Computed values

According to transition-state theory on HSE06//r²SCAN+rVV10 with r²SCAN+rVV10's prefactor, a single Pd adatom on Si(100)-(2×1), with one H on each dimer atom (remark: the same calculation in r2SCAN+rVV10 missed its lab check on barriers; the adatom is metastable, as it's lower once it enters or rearranges the surface) has a k_hop per path along the easiest direction (T = 25 °C) of 17000 s⁻¹, a k_hop per path along the easiest direction (T = 100 °C) of 800000 s⁻¹, a k_hop per path along the easiest direction (T = 250 °C) of 6.4e+07 s⁻¹ and a k_hop per path along the easiest direction (T = 400 °C) of 7.2e+08 s⁻¹.
According to LAK with a full core hole on r²SCAN geometries, an O atom (neighbours Ga at 1.82 Å (which has 4 O), In at 2.07 Å (5 O), In at 2.17 Å (5 O)) in non-crystalline In–Ga–Zn oxide with [In]:[Ga]:[Zn] = 2:1:1 (sample 5, generated by quenching, no defect introduced, smeared by 1 eV, energy axis anchored to the peak position measured for ZnO) (remark: such values missed their lab check; a learned potential made the glass) has a rising-edge energy at 0.25 Mb in the O K-edge absorption spectrum of 532.09 eV, an absorption-weighted mean photon energy ⟨E⟩ at the O K edge from 528 to 548 eV of 538.55 eV, an O K-edge XAS peak position (1st of 2 peaks) of 536.2 eV and an O K-edge absorption peak energy (2nd of 2 peaks) of 546.8 eV.
According to r²SCAN+rVV10//rev-vdW-DF2, the reaction TiCpCl3(g) + 4 SiH2Cl2(g) → TiSi2(s) + CpH(g) + 2 SiCl2(g) + 7 HCl(g) (remark: this method missed its lab check, putting depositions too far uphill) has a ΔEel for the reaction of 9.98 eV, a ΔrG at 200 °C, pi = 1 bar for every gas of 6.60 eV, a ΔrG at 300 °C, pi = 1 bar for every gas of 5.94 eV and a ΔrG at 400 °C, pi = 1 bar for every gas of 5.28 eV.
According to HSE06 hybrid DFT, a Sc–C defect pair (Sc(Hf)–C(O)) in HfZrO4 in Pc, No. 7 (polar orthorhombic phase, Hf and Zr in alternate (001) planes, charge 0, spin 1/2, on the O site with 2 Hf and 1 Zr at a mean 2.11 Å, about C1 symmetry, nucleus: Zr with 6 O at 2.04 to 2.34 Å and 1 C at 2.36 Å, 2.36 Å from the atom with the most spin) (remark: this charge is never the stable one; the isotropic part lacks core polarization) has a Zr-91 spin-dipolar hyperfine constant A_dip (A∥ = A_iso + 2A_dip) of -8.89 MHz.
According to r2SCAN meta-GGA, Ca,W-codoped polar orthorhombic HfO2 (Pca2₁) with 6.25% Ca and 6.25% W on the cation sites (stress-free cell, one SQS of composition Hf28Ca2W2O64, uniform +P to -P reversal, polar ↔ spacer layers) (remark: not checked against measurements; another path to the same state is lower) has a ferroelectric switching barrier of 38.2 meV per formula unit.
According to r²SCAN on r²SCAN+rVV10 geometries, a C atom (in C2H6GaO; bonded to 2 H, C and Ga) of the adsorbed product of the step O-GaEt2* + H2O → O-GaEt(OH)* + C2H6 (earlier: GaEt3 binds at O-H and loses Et as C2H6) on hydroxylated m-HfO2(-111) slab with 2.3 singly coordinated and 2.3 bridge-bonded OH groups per nm² of surface (surface coverage 0.76 nm⁻²) (remark: the product may have lower forms) has a ground-state partial charge on C from Bader analysis of -0.32 e, a Bader charge on C in the core-hole state, including the charge of the hole of -1.16 e and a Bader electrons gained by the adsorbate upon core-hole creation (overestimates the charge transfer) of 0.18.
According to PBEsol on HSE06 geometries, an O–B defect pair (O(As)–B(Ga)) in cubic GaAs (charge 0, spin 1/2, about C3v symmetry, nucleus: As with 1 B at 2.06 Å and 3 Ga at 2.47 to 2.49 Å, 2.06 Å from the atom with the most spin, mean of 3 alike) (remark: this charge is never the stable one; the isotropic part lacks core polarization; in a test radical the isotropic part was over 25% off the all-electron value) has an isotropic hyperfine coupling to arsenic-75 of -18.2 MHz and an axial hyperfine interaction parameter b for ⁷⁵As (where A∥ = a + 2b) of 2.00 MHz.
At the r2SCAN meta-GGA level, a substitutional Sb impurity at the Ga site (Sb(Ga)) in β-Ga2O3 in C2/m, No. 12 (Ga site with 6 O ligands, mean bond length 2.00 Å, net spin moment 0 μB when the charge is +2 and 1 μB when it is +1) (remark: one charge is never the lowest (negative U); from an extrapolated curve; such values missed their lab check) shows a Franck–Condon shift dFC in charge state +1, from the geometry of charge state +2 of 0.89 eV and a Huang–Rhys factor S for relaxation in charge state +1 from the geometry of charge state +2 of 20.